{"compound": "Mn diffusion along the symmetrical [1-10] tilt boundary (Σ = 3, (112) boundary plane) in body-centred cubic Mo", "method": "PBEsol", "remark": "the same calculation in r2SCAN missed its lab check", "energy change on segregation from the lowest-energy site in bulk Mo (negative if energetically favourable) [eV]": -0.14}